Calculated properties

We ran r²SCAN on CuSn2 (No. 12) and found that its electronic density of states near the Fermi level (within about 0.2 eV) is 0.351 states/eV per atom.